First-principles data

[PBE+D3(BJ)] VZr2S2Se4 (C2/m, no. 12): density = 5.239 g/cm³, mean distance to the nearest neighbour = 2.515 Å, lattice constant a = 18.52 Å, lattice constant b = 3.569 Å, lattice constant c = 5.881 Å, β of the conventional cell = 90.09 °
[DFT-PBE] strontium zirconium tin oxide Sr2ZrSnO6 (P4/mbm, no. 127): density = 5.732 g/cm³, mean distance to the nearest neighbour = 2.190 Å, lattice constant a = 5.790 Å, lattice constant c = 8.315 Å
[DFT-PBEsol] Ta2VCN2 (P3m1): density = 12.33 g/cm³, mean distance to the nearest neighbour = 2.158 Å, lattice constant a = 2.904 Å, lattice constant c = 8.349 Å, mean distance from the V site to its 6 nearest neighbours = 2.125 Å
[DFT-r2SCAN] Cs2SnPCl (P-6m2, no. 187): density = 3.560 g/cm³, mean distance to the nearest neighbour = 3.139 Å, lattice constant a = 4.656 Å, lattice constant c = 11.20 Å, mean distance from the Sn site to its 3 nearest neighbours = 2.688 Å